Computed values

SevenNet-l3i5 (machine-learned potential) run on Pd₃O₈ in R-3, #148, on the lattice of Ni3O8 finished: lowest q = 0 optical phonon frequency ν_opt (minus sign if imaginary) = 129.3 cm⁻¹
optB88-vdW run on TaHfSe₂Te₂ in P-3m1, #164 finished: lowest q = 0 optical phonon frequency ν_opt (minus sign if imaginary) = 10.81 cm⁻¹